DFT results

Within DFT-r2SCAN, the tantalum niobium nitride TaNbN in No. 129 is found to have an electronic density of states near the Fermi level (within about 0.2 eV) of 0.525 states/eV per atom.

Within DFT (LDA), SnGe3 in P-4m2 (+2% uniaxial strain along [110]) is found to have an electronic density of states near the Fermi level (within about 0.2 eV) of 0.056 states/eV per atom, an E_strain of 2.313 meV atom⁻¹ and a uniaxial stress (tension positive) of 1.488 GPa.